DFT results

compound, symmetry, functional, average Fr Bader charge [e], average Au Bader charge [e], average Np Bader charge [e], average Se Bader charge [e]
FrAuNpSe3, Cmcm, r²SCAN+rVV10, 0.81, -0.16, 1.88, -0.84